bcc-Mo Σ11[1-10](113) STGB with Cl impurities, interstitial occupancy, solute areal density of 1.01×10¹⁴ cm⁻² by r2SCAN + Landauer transport (remark: this method missed its lab check on pure metals' clean boundaries; may not be converged) -> specific resistance added to the clean boundary's 0.086 fΩ m², specific resistance 0.944 fΩ m², mean electron reflection probability 53.5 %, Landauer conductance per area 0.5670 ×10¹⁵ S/m²
Cl at the Σ17 (410)[001] symmetric tilt grain boundary in fcc Cu, substitutional at Cu site, 3.79 solute atoms/nm² by LAK + Landauer transport (remark: the same calculation in r2SCAN missed its lab check on pure metals' clean boundaries; the solute changed the boundary's structure; may not be converged) -> specific resistance added to the clean boundary's 0.615 fΩ m², specific resistance 0.748 fΩ m², mean electron reflection probability 45.9 %, Landauer conductance per area 0.6131 ×10¹⁵ S/m²